PET-OMat-S (machine-learned potential) run on orthorhombic Ga2RuFeIn2 (Amm2, no. 38) (remark: doubtful: the cell and its end members may not have kept one structure) finished: mixing enthalpy with respect to Cmcm InRuGa and Cmcm InFeGa = 29.55 meV atom⁻¹